Simulation summary

## gallium nitride (P6_3mc, No. 186), Sn_Ga at a c-type screw threading dislocation, Burgers vector [0001], line along [0001], lowest core structure found, one defect per 10.4 Å of line
DFT-r2SCAN results
distance from Sn to its nearest atom (in the bulk, charge +1): 2.04 Å
Löwdin charge of Sn (in the bulk, charge +1): 1.46 e

## tantalum (Im-3m, No. 229), Ta-site Sn impurity at the edge dislocation (b = 1/2⟨111⟩), Burgers vector 1/2⟨111⟩, line along ⟨112⟩, glide plane (110), one defect per 8.0 Å of line
DFT-PBEsol results
distance from Sn to its nearest atom (at the core): 2.86 Å
Löwdin charge of Sn (at the core): -0.36 e
distance of its best site from the core's centre: 1.9 Å
excess Voronoi volume of its best site in the clean core: 11.5 %